Calculated properties

* C13H13BrN2O4 (P-1, no. 2): r²SCAN+rVV10 shifted to the HSE06 gap principal refractive index at 589 nm (42° from a) 1.68, 589 nm refractive index along an indicatrix axis inclined at 38° to b 1.87, refractive index at 589 nm at 13° to the c axis 2.08
* Tl2CuSnS4 (I-4, no. 82): r²SCAN+rVV10 shifted to the HSE06 gap real part of the refractive index at 589 nm with the electric field perpendicular to c 3.04, index of refraction along c at a wavelength of 589 nm 2.59
* Rb3LiPb4 (Cmcm, no. 63): r²SCAN shifted to the HSE06 gap a-axis refractive index at 589 nm 3.12, refractive index n along [010] at λ = 589 nm 4.28, index of refraction along c at a wavelength of 589 nm 3.60
* C18H32N8O2 (P-1): r²SCAN+rVV10 shifted to the HSE06 gap 589 nm refractive index along an indicatrix axis inclined at 48° to b 1.53, refractive index at 589 nm at 37° to the c axis 1.78, principal refractive index at 589 nm (33° from a) 1.82
* CsPbCrF6 (Imma, no. 74): r²SCAN+U shifted to the HSE06 gap a-axis refractive index at 589 nm 1.60, refractive index n along [010] at λ = 589 nm 1.63, index of refraction along c at a wavelength of 589 nm 1.62
* NaPaBr6 (C2/m, no. 12): r²SCAN+rVV10 shifted to the HSE06 gap refractive index at 589 nm at 53° to the c axis 1.97, refractive index n along [010] at λ = 589 nm 1.97, principal refractive index at 589 nm (35° from a) 1.99
* LiTlPbO4 (Imma, no. 74): r²SCAN shifted to the HSE06 gap a-axis refractive index at 589 nm 2.22, refractive index n along [010] at λ = 589 nm 2.20, index of refraction along c at a wavelength of 589 nm 2.22
* HgC12N6H8Br2 (P-1, no. 2): r²SCAN+rVV10 shifted to the HSE06 gap refractive index at 589 nm at 26° to the c axis 1.80, index of refraction at 589 nm for light polarized almost perpendicular to the ac-plane 1.97, principal refractive index at 589 nm (23° from a) 2.25
* NaTlSO4 (P31c, no. 159): r²SCAN shifted to the HSE06 gap real part of the refractive index at 589 nm with the electric field perpendicular to c 1.68, index of refraction along c at a wavelength of 589 nm 1.67
* ReP3 (Pnma, no. 62): r²SCAN shifted to the HSE06 gap a-axis refractive index at 589 nm 3.89, refractive index n along [010] at λ = 589 nm 4.61, index of refraction along c at a wavelength of 589 nm 4.25
* Fr2SnAs2S6 (P-3m1): r²SCAN+rVV10 shifted to the HSE06 gap real part of the refractive index at 589 nm with the electric field perpendicular to c 3.03, index of refraction along c at a wavelength of 589 nm 2.30
* C13H12Cl3N3Zn (P-1, no. 2): r²SCAN+rVV10 shifted to the HSE06 gap principal refractive index at 589 nm (8° from a) 1.63, 589 nm refractive index along an indicatrix axis inclined at 32° to b 1.96, refractive index at 589 nm at 35° to the c axis 2.93